Calculated properties

## 4H-SiC (P63mc) with Ge on 2.78% of the C sites (1.3×10²¹ cm⁻³), periodic array of neutral dopants, site beside 4 Si (quasi-cubic), at the undoped r2SCAN lattice, site symmetry 3m, no spin-orbit coupling
TASK on r²SCAN geometries results
remark: not checked against measurements; another form is close in energy, and other methods may prefer it; the valence band edge is ill-defined
computed mean energy of the second-lowest impurity band in the gap (above the valence band edge): 0.48 eV
computed bottom of the second-lowest impurity band in the gap (above the valence band edge): 0.13 eV
computed top of the second-lowest impurity band in the gap (above the valence band edge): 0.73 eV
filling of the second-lowest impurity band in the gap: 100 %
share on Ge of the second-lowest impurity band in the gap: 27 %
share on Ge's neighbors of the second-lowest impurity band in the gap: 18 %

## Sn-doped 3C-SiC (F-43m, 7.6×10²⁰ cm⁻³, 1.56% of C sites substituted), periodic neutral impurities, r2SCAN lattice of the undoped host, spin-orbit coupling neglected
r2SCAN results
remark: not checked against measurements
computed mean energy of the second-lowest impurity band in the gap (above the valence band edge): 0.99 eV
computed bottom of the second-lowest impurity band in the gap (above the valence band edge): 0.83 eV
computed top of the second-lowest impurity band in the gap (above the valence band edge): 1.16 eV
filling of the second-lowest impurity band in the gap: 100 %
share on Sn of the second-lowest impurity band in the gap: 32 %
share on Sn's neighbors of the second-lowest impurity band in the gap: 19 %

## β-Ga$_{2}$O$_{3}$ (space group C2/m) doped with 3.2×10²¹ cm⁻³ S (5.56% substitution on the O sublattice), periodic array of neutral dopants, site beside 3 Ga (1 of them tetrahedral), at the undoped r2SCAN lattice, no spin-orbit coupling
TASK on r²SCAN geometries results
remark: not checked against measurements; the valence band edge is ill-defined
computed mean energy of the second-lowest impurity band in the gap (above the valence band edge): 0.66 eV
computed bottom of the second-lowest impurity band in the gap (above the valence band edge): 0.53 eV
computed top of the second-lowest impurity band in the gap (above the valence band edge): 0.81 eV
filling of the second-lowest impurity band in the gap: 100 %
share on S of the second-lowest impurity band in the gap: 36 %
share on S's neighbors of the second-lowest impurity band in the gap: 7 %

## 3C-SiC (F-43m) with Bi on 3.12% of the C sites (1.5×10²¹ cm⁻³), periodic array of neutral dopants, at the undoped r2SCAN lattice, no spin-orbit coupling
LAK on r²SCAN geometries results
remark: not checked against measurements; the valence band edge is ill-defined
computed mean energy of the second-lowest impurity band in the gap (above the valence band edge): 0.47 eV
computed bottom of the second-lowest impurity band in the gap (above the valence band edge): 0.31 eV
computed top of the second-lowest impurity band in the gap (above the valence band edge): 0.67 eV
filling of the second-lowest impurity band in the gap: 100 %
share on Bi of the second-lowest impurity band in the gap: 28 %
share on Bi's neighbors of the second-lowest impurity band in the gap: 14 %